Cu in Fm-3m, ordered alloy with Hf on 1 of 16 Cu sites, neutral Cu15Hf cell of symmetry Im-3m, in tension along [110], other stresses relaxed | DFT (r2SCAN) | [001] lateral strain at a longitudinal tensile strain of 6%: -6.2 % | [001] lateral strain at a longitudinal tensile strain of 6.8%: -7.2 % | [001] lateral strain at a longitudinal tensile strain of 7.5%: -8.2 %
amorphous In-Zn-O with In:Zn = 1:2, Zn atom (bonded to 4 O; 3.98 Å from the defect) at an O vacancy (charge +2; the missing O was bonded to 2 In and 2 Zn; nearest metals In at 2.4 Å, Zn at 2.5 Å, Zn at 2.7 Å, In at 2.8 Å and Zn at 2.9 Å) | LAK on r2SCAN geometries (remark: such values missed their lab check; a learned potential made the glass; includes a lasting rearrangement of the glass) | ⁶⁷Zn quadrupole coupling C_Q (eQV_zz/h): 22.5 MHz
cluster of 5 Co atoms on the bare AlN(10-10) surface, unreacted with the surface | DFT (PBEsol) (remark: the same calculation in r2SCAN+rVV10 missed its lab check) | heaped or upright minus flat-lying energy difference: 0.56 eV
dissociation of adsorbed MoO2F2 into adsorbed MoO2F and F on Si-precovered Mo(110) (10.7 Si atoms per nm²), 1.12 nm² cell | optB88-vdW//rev-vdW-DF2 (remark: the same calculation in rev-vdW-DF2 missed its lab check on clean surfaces' barriers; no saddle, as the path falls straight to the products) | peak energy of the proposed reaction pathway with respect to the gaseous reactant: -2.18 eV
reaction Ni(CH2CHCH2)(Cp)* → Ni(CH2CHCH2)* + (Cp)* on Ni-terminated δ-Ni2Si(100) (axes b < a < c) precovered with 7.6 H per nm², 1.05 nm² cell | harmonic transition-state theory on r2SCAN+rVV10//rev-vdW-DF2 (remark: the same calculation in rev-vdW-DF2 missed its lab check on clean surfaces' barriers; the layer rearranges into a higher form than its reference, and a lower one may exist; may be too fast, as any rise to the separated fragments isn't counted) | log₁₀ of the reaction probability per gas-surface collision at 300 °C, without blocking by the layer: 0.0
N(CH3)2 adsorbed on Si-terminated Mo3Si(110) precovered with 11.8 Si per nm², 1.35 nm² cell | optB88-vdW//rev-vdW-DF2 (remark: the same calculation in rev-vdW-DF2 missed its lab check on clean surfaces; the surface itself rearranges) | reaction energy to form it from the gases CH4, NH3 and H2: 0.82 eV | shift in adsorption energy vs. the clean surface (positive if weaker): -0.10 eV
monoclinic ZrO2 in P21/c, C on O's site next to La on Zr's site, charge +3, on the O site with 3 Zr at 2.05 to 2.16 Å, atom: O with 1 C at 1.32 Å, 2 Zr at 2.30 to 2.32 Å and 1 La at 2.46 Å, 1.3 Å from the defect | PBEsol ΔSCF on r2SCAN geometries (remark: such values missed their lab check) | O 1s XPS chemical shift vs. the equivalent site in the defect-free crystal: 3.27 eV | O 1s core-level binding energy shift relative to the average over O sites in the perfect crystal: 3.04 eV
amorphous In-Zn-O with In:Zn = 1:3, O atom (neighbours Zn at 1.85 Å (which has 4 O), Zn at 1.87 Å (4 O), Zn at 1.89 Å (4 O)), defect-free, quenched sample 6, 1 eV broadening, energy scale calibrated to ZnO's measured peak | r2SCAN with a full core hole (remark: such values missed their lab check; a learned potential made the glass) | leading-edge position of the O K-edge XAS at σ_abs = 0.25 Mb: 531.69 eV | centre of gravity of the oxygen K-edge X-ray absorption spectrum over 528–548 eV: 539.02 eV | 1st peak energy in O K-XANES (of 3 peaks): 534.1 eV | O K-edge absorption peak energy (2nd of 3 peaks): 537.1 eV | energy of the 3rd of 3 absorption maxima at the oxygen K edge: 543.4 eV